MACE-MPA-0 (machine-learned potential) gives a neutral V_O center (site 2 of 4) in orthorhombic Ti2HfGeO8 (space group Cmm2) (relative to the pure elements, supercell of 24 atoms) an energy of formation of 5.05 eV.
PBE gives a neutral Ga_C center in hexagonal Ti4GaC2Bi (space group P-6m2) (relative to the pure elements, supercell of 32 atoms) (remark: doubtful) an energy of formation of 3.96 eV.
r²SCAN+rVV10 predicts that a neutral Li_i center in trigonal selenium (space group P3_221) (relative to the pure elements, supercell of 27 atoms) (remark: doubtful: it includes the strain energy of another functional's geometry) has an energy of formation of -0.56 eV.
PBE gives a neutral V_Na center in tetragonal AlNaGe (space group P4/nmm) (relative to the pure elements, supercell of 24 atoms) an energy of formation of 0.83 eV.
PBE gives a neutral As_Sb center (site 1 of 3) in trigonal ordered GaAs0.25Sb0.75 (space group P3m1) (relative to the pure elements, supercell of 32 atoms) an energy of formation of -0.27 eV.
r²SCAN+D3(BJ) predicts that a neutral V_W center (next to 3 S and 3 Se) in rhombohedral ordered WS1.5Se0.5 (space group R3m) (relative to the pure elements, supercell of 24 atoms) has an energy of formation of 5.58 eV.
PET-OMat-S (machine-learned potential) gives a neutral N vacancy (site 2 of 4) in Ge3Si3N8 (space group Imm2) (28-atom cell, from the pure elements) an energy of formation of 3.45 eV.
PET-OMat-S (machine-learned potential) predicts that a neutral V_Cd center in tetragonal ordered CdS0.5Se0.5 (space group P-4m2) (relative to the pure elements, supercell of 32 atoms) has an energy of formation of 3.55 eV.
PET-MAD-S 1.6+D3(BJ) (machine-learned potential) predicts that a neutral Te vacancy in ZnTe (space group Imm2) (under -3% of biaxial strain in the (110) plane, 32-atom cell, Te-rich) has an energy of formation of 3.59 eV.
MACE-MPA-0 (machine-learned potential) predicts that a neutral Se_S center (next to 3 Be and 1 Mg) in trigonal Mg2BeS2Se (space group P3m1) (relative to the pure elements, supercell of 24 atoms) has an energy of formation of -0.03 eV.
PET-OMat-S (machine-learned potential) predicts that a neutral V_Nb center in orthorhombic NbTa2Si6 (space group C222) (relative to the pure elements, supercell of 36 atoms) has an energy of formation of 3.99 eV.
LDA predicts that a neutral Si interstitial in Co2NiSi6 (space group I4/mmm) (45-atom cell, from the pure elements) (remark: doubtful: it includes the strain energy of another functional's geometry) has an energy of formation of 1.81 eV.
r2SCAN gives a neutral V_C center in hexagonal TaZr2C (space group P6_3/mmc) (relative to the pure elements, supercell of 32 atoms) an energy of formation of 2.23 eV.
PBEsol predicts that a neutral H_i center in orthorhombic PtHfSi (space group Pnma) (relative to the pure elements, supercell of 24 atoms) has an energy of formation of 0.23 eV.
GFN1-xTB (tight binding) predicts that a neutral V_Rh center (site 2 of 2) in hexagonal rhodium metal (space group P6_3/mmc) (relative to the pure elements, supercell of 36 atoms) has an energy of formation of 0.82 eV.
revPBE predicts that a neutral O vacancy (3-fold site) in LaSc2BiO6 (space group R3) (30-atom cell, from the pure elements) (remark: doubtful: it includes the strain energy of another functional's geometry) has an energy of formation of 4.61 eV.
rVV10 gives a neutral Te_S center in tetragonal ordered PbS0.8Te0.2 (space group I4/m) (relative to the pure elements, supercell of 30 atoms) (remark: doubtful: it includes the strain energy of another functional's geometry) an energy of formation of 1.16 eV.
PET-MAD-S 1.6 (machine-learned potential) gives a neutral Bi_Sb center in a sheet of Bi4Sb2Te9 (relative to the pure elements, supercell of 30 atoms) an energy of formation of -0.35 eV.
MACE-MPA-0 (machine-learned potential) predicts that a neutral Cd vacancy in CdAl2Se4 (space group Fd-3m) (28-atom cell, from the pure elements) has an energy of formation of 1.86 eV.
LDA gives a neutral Y-on-Sc antisite (site 1 of 3) in YScN2 (space group Cm) (36-atom cell, from the pure elements) (remark: doubtful: it includes the strain energy of another functional's geometry) an energy of formation of 0.39 eV.
PBE gives a neutral Sb vacancy (next to 3 Al and 1 Ga) in GaAl2Sb3 (space group P3m1) (24-atom cell, from the pure elements) an energy of formation of 3.10 eV.
PET-OMat-S (machine-learned potential) gives a neutral In vacancy in CuPt-ordered InGaAs2 (space group R3m) (28-atom cell, from the pure elements) an energy of formation of 2.73 eV.
PBE predicts that a neutral V_Ge center in monoclinic GeSi2N4 (space group P2_1/m) (relative to the pure elements, supercell of 28 atoms) (remark: doubtful: it includes the strain energy of another functional's geometry) has an energy of formation of 8.86 eV.
r²SCAN+rVV10 predicts that a neutral Sb-on-Sc antisite in half-Heusler ScNiSb (space group F-43m) (48-atom cell, from the pure elements) has an energy of formation of 3.65 eV.
PBE predicts that a neutral F_i center in trigonal PbGe7 (space group P3m1) (supercell of 32 atoms, under germanium-rich conditions) has an energy of formation of -2.27 eV.
PBE gives a neutral As_Pd center (next to 2 As and 2 P) in tetragonal ordered SrPd2AsSb0.5P0.5 (space group P4mm) (relative to the pure elements, supercell of 30 atoms) an energy of formation of 1.70 eV.
PET-OMat-S+D3(BJ) (machine-learned potential) gives a neutral Te_Bi center in a sheet of Bi2MnTe4 (relative to the pure elements, supercell of 28 atoms) an energy of formation of 1.02 eV.
PW91 gives a neutral V_Ru center in tetragonal ruthenium(IV) oxide (space group P4_2/mnm) (supercell of 24 atoms, under ruthenium-rich conditions) (remark: doubtful: it includes the strain energy of another functional's geometry) an energy of formation of 2.83 eV.
rev-vdW-DF2 predicts that a neutral Te_Se center (site 3 of 6) in trigonal ordered W0.25Mo0.75Se1.5Te0.5 (space group P3m1) (relative to the pure elements, supercell of 36 atoms) has an energy of formation of 0.68 eV.
PET-OMat-S (machine-learned potential) predicts that a neutral V_Si center (site 1 of 3) in monoclinic silicon dioxide (space group C2) (supercell of 24 atoms, under silicon-rich conditions) has an energy of formation of 15.41 eV.
PBEsol gives a neutral Si_Sn center (site 3 of 5) in monoclinic ordered Si0.5Sn0.5 (space group Cm) (supercell of 30 atoms, under silicon-rich conditions) an energy of formation of 0.08 eV.
r2SCAN predicts that a neutral V_Sr center in tetragonal Ti3Sr2BaO9 (space group P4/mmm) (relative to the pure elements, supercell of 30 atoms) (remark: doubtful: the cell's symmetry or starting geometry may have kept it from a lower structure) has an energy of formation of 9.78 eV.